Relaxed structures from a DFT study of the gas-phase reaction MoO2Br2 + Si(OOH)(OSiH3)3 → MoO(OOSi(OSiH3)3)(OH)Br2; second reactant: a molecular model of a hydroperoxide, surface modeled: silica

They can include metastable forms and fragments. Learned potentials proposed many of the starting structures.

A free molecule (2 Br, 10 H, 1 Mo, 7 O and 4 Si atoms, singlet), relaxed in ωB97X-D3(BJ):
24
pbc="F F F"
Mo -0.679 0.312 2.162
Br 0.623 -1.852 2.215
Br -2.636 1.872 1.704
O -2.118 -0.919 2.109
H -2.995 -0.517 2.046
O -0.44 0.689 3.732
O 0.074 1.899 1.311
O 1.123 0.922 1.25
Si 0.954 0.371 -0.392
O 1.053 1.626 -1.363
Si 0.162 3.004 -1.655
H 0.593 4.069 -0.724
H -1.275 2.693 -1.487
H 0.451 3.393 -3.054
O 2.082 -0.693 -0.698
Si 2.582 -2.276 -0.641
H 3.355 -2.514 0.594
H 3.445 -2.466 -1.831
H 1.4 -3.162 -0.733
O -0.561 -0.206 -0.25
Si -1.597 -1.344 -0.918
H -1.421 -2.64 -0.238
H -2.968 -0.814 -0.791
H -1.205 -1.446 -2.346

A free molecule (2 Br, 10 H, 1 Mo, 7 O and 4 Si atoms, singlet), relaxed in ωB97X-D3(BJ):
24
pbc="F F F"
Mo 1.165 2.019 -0.492
Br 3.478 2.491 0.339
Br 0.676 3.992 0.93
O 1.89 0.242 -0.467
H 2.814 0.171 -0.192
O 1.307 2.692 -1.971
O -0.735 1.905 -0.146
O -0.469 0.836 -1.065
Si -0.883 -0.699 -0.369
O -0.368 -0.748 1.144
Si 0.757 -0.248 2.237
H 1.995 -1.05 2.119
H 1.057 1.189 2.014
H 0.159 -0.41 3.581
O -2.478 -0.757 -0.428
Si -3.778 -0.076 0.339
H -3.381 0.328 1.71
H -4.85 -1.095 0.392
H -4.225 1.106 -0.434
O -0.229 -1.753 -1.365
Si 1.223 -2.379 -1.856
H 0.913 -3.677 -2.501
H 1.861 -1.471 -2.833
H 2.102 -2.607 -0.685
